First-principles data

compound, space group, theory, result, expt.
monoclinic GdV₃O₆, C2/m, HSE06, calculated least direct gap 2.45 eV, -
monoclinic RbSb, P2₁/c, HSE06, calculated band gap 1.2 eV, RbSb (P212121): band gap 0.88 eV